Q: What does PBE give for tetragonal TcO2 (I4_1/amd, tetragonal)?
A: The cell volume per atom is 12.7 Å^3/atom.